Simulation summary

We ran DFT (PBEsol) on the neutral Li vacancy (site 2 of 2) in hexagonal lithium oxide (LiO) in P-62m (36-site supercell, μ_Li at the Li-rich limit) and found that its defect formation energy is 3.25 eV. When the (100) surface of tetragonal strontium cadmium silicide (SrCdSi3) in I4mm (9.3 Å thick) is calculated with DFT (PBEsol), the surface energy is 0.70 J m⁻². When monoclinic magnesium tin oxide (MgSn3O4) in P21/m is calculated with WC, the hole eff. mass (directional harmonic avg.) is 2.577 m_e. We ran PBE+D3(BJ) on trigonal TeSe3 in P3121 and found that its compression modulus is 29 GPa.